[DFT-r2SCAN] BaMg2Cl6 [P-31m]: theoretical density = 2.69 g/cc, energy above the lowest-energy combination of other phases = 24 meV atom⁻¹, E_coh per atom = 3.87 eV/atom
[DFT (LDA)] WNiP [P-62m]: theoretical density = 12.81 g/cc, energy above the lowest-energy combination of other phases = -3 meV atom⁻¹, electronic density of states at the Fermi level N(EF) = 0.75 per eV per atom
[r2SCAN+rVV10] In3GaTe4 [P63/mmc]: theoretical density = 5.62 g/cc, E_coh per atom = 3.05 eV/atom
[r2SCAN+U+rVV10] Cu₃Ta₂O₈ [P-1]: theoretical density = 7.66 g/cc, energy above the lowest-energy combination of other phases = 25 meV atom⁻¹
[r2SCAN+rVV10] CaCd5As2Cl6 [P-3m1]: theoretical density = 4.20 g/cc, energy above the lowest-energy combination of other phases = 8 meV atom⁻¹, E_coh per atom = 2.89 eV/atom
[DFT-r2SCAN] AlIrF₆ [P2₁/c]: theoretical density = 6.15 g/cc, energy above the lowest-energy combination of other phases = 22 meV atom⁻¹, E_coh per atom = 4.68 eV/atom
[DFT-r2SCAN] V2Mo2O11 [Pmmn]: theoretical density = 3.86 g/cc, energy above the lowest-energy combination of other phases = 36 meV atom⁻¹, E_coh per atom = 5.68 eV/atom
[DFT-r2SCAN] ordered In₀.₇₅Al₀.₂₅P [P-43m]: theoretical density = 4.24 g/cc, energy above the lowest-energy combination of other phases = 10 meV atom⁻¹, E_coh per atom = 3.51 eV/atom
[r2SCANh] Ag8MnGa6GeO8S8 [P1]: theoretical density = 4.97 g/cc, energy above the lowest-energy combination of other phases = 118 meV atom⁻¹
[DFT-r2SCAN] BaLaHf2N4 [P4mm]: theoretical density = 8.42 g/cc, E_coh per atom = 6.30 eV/atom, electronic density of states at the Fermi level N(EF) = 0.385 per eV per atom
[r2SCAN+rVV10] Y₅Ge₃ [P6₃/mcm]: theoretical density = 5.52 g/cc, energy above the lowest-energy combination of other phases = -45 meV atom⁻¹, E_coh per atom = 5.19 eV/atom, electronic density of states at the Fermi level N(EF) = 0.49 per eV per atom [experiment: density 5.4 g/cm³ (hexagonal)]
[r2SCAN+rVV10] MgHf3O [Pm-3m]: theoretical density = 10.91 g/cc, energy above the lowest-energy combination of other phases = 256 meV atom⁻¹, E_coh per atom = 5.91 eV/atom, electronic density of states at the Fermi level N(EF) = 0.34 per eV per atom
[DFT-r2SCAN] Cu₁₈Co₄Te₁₅ [P4mm]: theoretical density = 7.18 g/cc, E_coh per atom = 3.30 eV/atom, electronic density of states at the Fermi level N(EF) = 0.377 per eV per atom
[DFT-r2SCAN] VMnFeSi [F-43m]: theoretical density = 7.25 g/cc, energy above the lowest-energy combination of other phases = -29 meV atom⁻¹, E_coh per atom = 4.72 eV/atom
[r2SCAN+rVV10] Cs₂CaH₄ [I4/mmm]: theoretical density = 3.23 g/cc, energy above the lowest-energy combination of other phases = -3 meV atom⁻¹, E_coh per atom = 2.35 eV/atom
[DFT-r2SCAN] FeCoAl₂ [I4/mmm]: theoretical density = 5.88 g/cc, energy above the lowest-energy combination of other phases = 25 meV atom⁻¹, E_coh per atom = 4.51 eV/atom, electronic density of states at the Fermi level N(EF) = 0.22 per eV per atom